monoclinic HfO2, aluminum substitutional on hafnium next to copper at an interstitial site (Al_Hf–Cu_i), charge +1, spin 1/2, about C1 symmetry, nucleus: Cu with 5 O at 1.90 to 2.30 Å, 1 Al at 2.49 Å and 1 Hf at 2.69 Å, part of the defect and with the most spin by HSE06 hybrid DFT (remark: transition-metal guests' couplings missed their lab check; much of the isotropic part may be the PAW potential's error; the orbital term is left out, and may be large) => isotropic ⁶³Cu hyperfine coupling a -333 MHz